Simulation summary

- Ag substituting for Ni in amorphous Ni₅₀Ta₅₀, averaged over sites: PBEsol on r²SCAN geometries (remark: the same calculation in r2SCAN missed its lab check; a learned potential made the glass; only 2 sites gave a value; sites were chosen for an easy hop of the host's atom) vacancy-hop activation energy relative to Ni self-diffusion (migration barrier difference minus binding energy) -0.27 eV
- B substituting for Ni in amorphous Ni₅₀Ta₅₀, averaged over sites: PBEsol on r²SCAN geometries (remark: the same calculation in r2SCAN missed its lab check; a learned potential made the glass; only 2 sites gave a value; sites were chosen for an easy hop of the host's atom) vacancy-hop activation energy relative to Ni self-diffusion (migration barrier difference minus binding energy) -0.47 eV